Calculated properties

1. BaHfAs₂ (R-3m): DFT-HSE06 (remark: doubtful: it includes the strain energy of another functional's geometry) formation enthalpy -1.2 eV/atom
2. ordered MgS₀.₅Te₀.₅ (R3m): BEEF-vdW formation enthalpy -1.1 eV/atom
3. MgGa2SeS2Te (P1): PBEsol+D3(BJ) (remark: doubtful: it includes the strain energy of another functional's geometry) formation enthalpy -0.8 eV/atom
4. MgCuTeF (P4/nmm): DFT-HSE06 formation enthalpy -1.5 eV/atom
5. Sb₃GaS₄Te₂ (Cm): DFT (LDA) (remark: doubtful: it includes the strain energy of another functional's geometry) formation enthalpy -0.3 eV/atom
6. ZnMoN₂ (P6₃/mmc): optB88-vdW (remark: doubtful: it includes the strain energy of another functional's geometry) formation enthalpy -0.7 eV/atom
7. ordered In₀.₂Ga₀.₈P₀.₈Sb₀.₂ (R3m): DFT-HSE06 (remark: doubtful: it includes the strain energy of another functional's geometry) formation enthalpy -0.3 eV/atom
8. Ga₂SeS₂ (Cm): DFT-PBEsol formation enthalpy -0.6 eV/atom
9. V₃Cr₂W₇ (Immm): DFT-r2SCAN formation enthalpy 0.0 eV/atom
10. Zr₄V₂CN₅ (P3m1): SCAN (remark: doubtful: it includes the strain energy of another functional's geometry) formation enthalpy -1.4 eV/atom
11. KTlPdCl₃Br (Pm): DFT-r2SCAN formation enthalpy -1.3 eV/atom
12. ordered Sr₀.₅Ca₀.₅S (R-3m): MACE-MPA-0 (machine-learned potential) formation enthalpy -2.1 eV/atom
13. ordered Cd₂PdGa₀.₅Al₀.₅ (P-6m2): SevenNet-l3i5 (machine-learned potential) formation enthalpy -0.3 eV/atom
14. Mg₂ZnS₃ (P-3m1): SCAN (remark: doubtful: it includes the strain energy of another functional's geometry) formation enthalpy -1.3 eV/atom
15. CaCd₂ZnO₄ (Imma): DFT-HSE06 formation enthalpy -1.6 eV/atom
16. KLi₂As (R-3m): RPA@r2SCAN (remark: doubtful: it includes the strain energy of another functional's geometry) formation enthalpy -0.7 eV/atom
17. Ti2Au2InGa3 (Fmmm): DFT-HSE06 formation enthalpy -0.4 eV/atom
18. ordered K₀.₂₅Rb₀.₂₅Li₀.₅I (Amm2): DFT-r2SCAN formation enthalpy -1.7 eV/atom
19. ordered FeCo₂Al₀.₅Ga₀.₅C (I4/mmm): r2SCAN+rVV10 formation enthalpy 0.0 eV/atom
20. Sn₃Sb₂ (P-3m1): DFT-HSE06 (remark: doubtful: it includes the strain energy of another functional's geometry) formation enthalpy 0.2 eV/atom
21. TaRuPtPd (Pmmm): DFT-HSE06 formation enthalpy -0.6 eV/atom
22. ordered AlSiAs₀.₇₅P₀.₂₅ (Cm): DFT-PBEsol formation enthalpy -0.3 eV/atom
23. Ba₂SrAs₂ (P-3m1): DFT (LDA) formation enthalpy -1.1 eV/atom
24. ZnAu₂Al (P6₃/mmc): r2SCAN+SOC formation enthalpy -0.3 eV/atom
25. SrSe₃ (Pc): rev-vdW-DF2 (remark: doubtful: it includes the strain energy of another functional's geometry) formation enthalpy -1.0 eV/atom
26. Pd₅Sn (C2): DFT-HSE06 formation enthalpy -0.5 eV/atom
27. YWN₃ (Pm): DFT-PBEsol formation enthalpy -1.1 eV/atom
28. C₃Si₂ (Imm2): DFT-PBEsol formation enthalpy 0.4 eV/atom
29. HfZr₂Pt₃Sn₃ (Amm2): DFT-r2SCAN formation enthalpy -0.9 eV/atom
30. half-Heusler TaPtGa: SCAN formation enthalpy -0.9 eV/atom
31. double perovskite LiBa₂ReO₆: DFT-HSE06 formation enthalpy -2.3 eV/atom
32. ordered AlP₀.₅As₀.₂₅Sb₀.₂₅ (P-4m2): r2SCAN+D4 (remark: doubtful: it includes the strain energy of another functional's geometry) formation enthalpy -0.5 eV/atom